Simulation summary

Be3CsSi5P9 [P222_1]
functional: r2SCAN+rVV10
modulus of elasticity in shear: 52 GPa
Young's modulus (Y): 129 GPa

Ni2LaSi2 [I4/mmm]
functional: r²SCAN
net spin moment: 0.0 μB/atom

weberite-type TaY3O7 [C222_1]
functional: HSE
calculated Eg^dir: 5.43 eV

TlSr2TaO6 [P21/c]
functional: r²SCAN
crystallographic density Dx: 7.79 g/cm3
E_compound − E_competing phases: -7 meV/atom
atomization energy per atom: 5.72 eV/atom

Li6MgTe4 [P42/nmc]
functional: optB86b-vdW
E_f: -1.0 eV/atom

Th3Y4KAs6Te2 [R-3m]
functional: r²SCAN
volume: 28 Å3/atom

NbTiGdO6 [P2_1/c]
functional: HSE
calculated band gap: 5.2 eV

ThCu2SrS4 [P2/m], neutral sulfur vacancy (V_S)
functional: r²SCAN
change in total supercell magnetisation on introducing a vacancy: 0.00 μB

W8Sn8O33 [P1]
functional: r2SCAN+U
volume: 14 Å3/atom

Cs3C14 [R-3], (0001) face
functional: r2SCAN+rVV10
surface energy γ: 0.1 J m-2

Zn2GeO4 [P4122]
functional: r²SCAN
E_f: -1.7 eV/atom

Mo3ReSi8 [Pm]
functional: r²SCAN
incompressibility: 210 GPa

Zr2O [P6_3/mmc]
functional: r²SCAN
incompressibility: 164 GPa

Ta2OsAu [P4/nmm]
functional: r²SCAN
calculated band gap: 0.0 eV

ZrLaO3 [Pnma]
functional: r²SCAN
calculated band gap: 0.1 eV

Sn8HgIr9Te2 [P-3m1]
functional: r²SCAN
net spin moment: 0.0 μB/atom

NdCsTe2 [R-3m]
functional: HSE
remark: 4f levels left out
calculated band gap: 1.9 eV

Co2FeSi3 [P2_12_12_1], hydrogen in an interstitial position (H_i)
functional: r²SCAN
H–host binding energy for a single guest atom: -0.99 eV
lattice volume expansion due to a single hydrogen interstitial: 0.9 Å3
change in the cell's net magnetic moment due to a single hydrogen interstitial: -3.9 μB

Au2Ta [P4/nmm]
functional: r²SCAN
volume: 18 Å3/atom

TiHfPt2Ba4O12 [P6_3mc]
functional: r2SCAN+rVV10
calculated band gap: 2.5 eV

Fe10BaGe5 [P4/m]
functional: r²SCAN
weighted surface energy of the Wulff shape: 1.32 J m-2
fraction of the Wulff shape covered by the predominant {hkl} family: 29 %
flatness of the Wulff polyhedron: 1
elongation of the Wulff shape: 1.14
equilibrium morphology sphericity: 0.95
formation energy E_f of 5 nm NPs: 0.086 eV/atom

Tl3AsSe3 [R3m], (21-31) surface
functional: r2SCAN+rVV10
surface energy γ: 0.4 J m-2

Sc2HfS4 [Cmmm]
functional: GGA-PBEsol
modulus of elasticity in shear: 56 GPa
Young's modulus (Y): 136 GPa

NaBa2Ca2B3N6 [C2/m]
functional: HSE
calculated band gap: 3.5 eV

ZrVZn4 [P4/mmm]
functional: r²SCAN
crystallographic density Dx: 7.24 g/cm3
E_compound − E_competing phases: 134 meV/atom
atomization energy per atom: 2.84 eV/atom
DOS(EF): 0.44 per eV per atom

LaNiO3 [R-3c]
functional: r²SCAN
modulus of elasticity in shear: 80 GPa
Young's modulus (Y): 209 GPa

Ta2ZrC3 [P-3m1]
functional: r²SCAN
modulus of elasticity in shear: 215 GPa
Young's modulus (Y): 521 GPa

ZrAg2Cl6 [P4_2/mnm], face: (0 0 1)
functional: r2SCAN+rVV10
weighted surface energy of the Wulff shape: 0.19 J m-2
fraction of the Wulff shape covered by the predominant {hkl} family: 93 %
flatness of the Wulff polyhedron: 1
elongation of the Wulff shape: 1.29
equilibrium morphology sphericity: 0.87
formation energy E_f of 5 nm NPs: -1.454 eV/atom

GdCeSb2 [R-3m]
functional: r²SCAN
remark: the magnetic order is undecided
largest local moment: 7.08 μB
saturation magnetisation μ_0M_s: 0.00 T
magnitude of the spin polarization at the Fermi level: 0.00 %
energy of the lowest non-ferromagnetic order relative to the ferromagnetic state: -5 meV per magnetic atom

Mg2MoO4 [P4122]
functional: r2SCAN+U
modulus of elasticity in shear: 66 GPa
Young's modulus (Y): 172 GPa

Ba2BO3Br [P-3m1]
functional: r2SCAN+rVV10
crystallographic density Dx: 4.77 g/cm3
E_compound − E_competing phases: -15 meV/atom
atomization energy per atom: 5.97 eV/atom

Ni3InN [Pm-3m], (310) surface, no spin
functional: r²SCAN
work function: 4.6 eV